Task: estimate the DFT (r2SCAN) result for Sc6Ni2Zn in Immm.
Answer: V/N 19.5 Å³ per atom

Q: What does DFT (r2SCAN) give for SnFe<sub>2</sub>Y<sub>6</sub> in Immm, #71?
A: The V/N is 26.5 Å³ per atom.

Q: What does DFT (r2SCAN) give for LuPtIn in P-62m?
A: The V/N is 20.8 Å³ per atom.

Q: What does DFT (r2SCAN) give for CeAgAsO in P4/nmm?
A: The V/N is 17.8 Å³ per atom.

Task: estimate the r2SCAN+rVV10 result for C<sub>14</sub>H<sub>26</sub>Cl<sub>4</sub>Hg<sub>2</sub>N<sub>2</sub>O<sub>4</sub>P<sub>2</sub>S<sub>2</sub> in P-1, #2.
Answer: V/N 11.4 Å³ per atom

Q: What does r2SCAN+rVV10 give for Zn<sub>2</sub>Sr<sub>3</sub>As<sub>4</sub> in C2/m, #12?
A: The V/N is 24.6 Å³ per atom.

Q: What does r2SCAN+rVV10 give for C8H24O4P2S in P42/nmc?
A: The V/N is 8.2 Å³ per atom.

Q: What does DFT (r2SCAN) give for BiSn<sub>4</sub>Pd<sub>15</sub> in P4/mmm, #123?
A: The V/N is 16.3 Å³ per atom.

Task: estimate the DFT (r2SCAN) result for Ir<sub>12</sub>Fe<sub>3</sub>V in P4/mmm, #123.
Answer: V/N 13.8 Å³ per atom

Q: What does DFT (r2SCAN) give for Fe<sub>5</sub>MnTi<sub>6</sub> in Cmmm, #65?
A: The V/N is 12.7 Å³ per atom.

Q: What does DFT (r2SCAN) give for MgAg<sub>4</sub>O<sub>6</sub> in R-3m, #166?
A: The V/N is 16.0 Å³ per atom.

Q: What does DFT (r2SCAN) give for AuCo<sub>2</sub>Se<sub>4</sub> in Fd-3m, #227?
A: The V/N is 18.9 Å³ per atom.

Task: estimate the DFT (r2SCAN) result for NpCa<sub>3</sub>Li<sub>2</sub>O<sub>6</sub> in C2/m, #12.
Answer: V/N 12.9 Å³ per atom

Q: What does DFT (r2SCAN) give for ZnPtPdZr in F-43m, #216?
A: The V/N is 16.4 Å³ per atom.

Q: What does r2SCAN+rVV10 give for ordered Cs<sub>0.5</sub>Rb<sub>1.5</sub>KBi in P3m1, #156?
A: The V/N is 48.9 Å³ per atom.

Task: estimate the r2SCAN+rVV10 result for CuY<sub>2</sub>Sb<sub>4</sub> in P-4m2, #115.
Answer: V/N 25.0 Å³ per atom